Computed values

Pt-Ni compound PtNi4 [I4/m] by rMS-RPBEl => net moment 0.67 μB/atom
RbMnCl3 [P4/mbm] by DFT (PBEsol) (remark: not the ground state) => net moment 1.00 μB/atom